r2SCAN meta-GGA gives tetragonal GaZnPt (space group P4/nmm) an ε2 at 3 eV excluding the intraband (Drude) term of 5.1 and an ε2 at 5 eV excluding the intraband (Drude) term of 5.6.
r2SCAN meta-GGA gives orthorhombic CsB3S5 (space group P212121) a formation energy of -0.8 eV per atom.
r²SCAN+rVV10 gives monoclinic Pa2ICl8 (space group C2/m) an electric field gradient Vzz at I of 28.6 ×10²¹ V/m², an I quadrupolar asymmetry parameter ηQ of 0.21, a magnitude of the I quadrupole coupling constant of 475 MHz and an I NQR frequency ν_NQR (highest line) of 141 MHz.
r²SCAN+rVV10 gives triclinic C7H14ClNS2Sn (space group P-1) an average Bader volume of N of 10.7 Å^3, an average Bader volume of H of 6.6 Å^3, an average Bader volume of Sn of 16.7 Å^3, an average Bader volume of C of 9.6 Å^3, an average Bader volume of S of 29.5 Å^3 and an average Bader volume of Cl of 34.2 Å^3.